Calculated properties

| Formula | System | Functional | Remark | Result |
|---|---|---|---|---|
| clean Ru(0001) surface | tetrakis(tert-butoxo)hafnium adsorbed on a full inhibitor layer of acetylacetone (enol) (bound by Hacac → C5H7O2* + ½ H2; 2.5 per nm²), less one molecule per cell,, in-plane cell area 1.57 nm² | r2SCAN+rVV10 | - | minimum H(molecule)–Ru(surface) distance 2.98 Å; vertical distance of the precursor's Hf above the undisturbed layer's highest heavy atom 3.1 Å; q_Bader of the adsorbed molecule -0.02 e |
| amorphous SiO2 with 4.1 OH per nm², carrying the product of O-H* + Ru(EtCp)(dmpd) → O-Ru(EtCp)* + Hdmpd | H2 adsorbed, 1.45 nm² cell | r2SCAN+rVV10 | one patch of a glass that a learned potential made; the precursor's own reaction is doubtful; the slab has a lower form | minimum H(molecule)–Ru(surface) distance 1.74 Å; relative lengthening of the adsorbate's most stretched H-H bond on adsorption 15 %; q_Bader of the adsorbed molecule -0.03 e |
| Si(100)-(2×1), with one H on each dimer atom, carrying the product of Si-H* + RuCpEt(CO)2 → Si-RuEt(CO)2* + CpH | H2 adsorbed, in-plane cell area 1.18 nm² | r2SCAN+rVV10 | includes a rearrangement of the surface | minimum H(molecule)–Ru(surface) distance 1.84 Å; relative lengthening of the adsorbate's most stretched H-H bond on adsorption 10 % |
| amorphous Si3N4 with 4.3 NH2 and 4.3 NH per nm², carrying the product of N-H* + RuCp2 → N-Ru(C5H5)* + CpH | H2 adsorbed, 1.16 nm² cell | r2SCAN+rVV10 | one patch of a glass that a learned potential made; the reference surface relaxed to a lower form; the slab has a lower form | minimum H(molecule)–Ru(surface) distance 2.99 Å; q_Bader of the adsorbed molecule -0.02 e |